Simulation summary

Within r²SCAN on HSE06 geometries, a carbon substitutional on boron in BN (boron nitride) in F-43m, no. 216 (charge 0, spin 1/2, about C3v symmetry, nucleus: B with 4 N at 1.55 to 1.60 Å, 2.56 Å from the atom with the most spin, mean of 6 alike) (remark: this charge is never the stable one; in a test radical the isotropic part was over 25% off the all-electron value) is found to have a ¹¹B Fermi contact term A_iso of 5.80 MHz and a dipolar hyperfine coupling T of ¹¹B (A∥ = a_iso + 2T) of 1.17 MHz.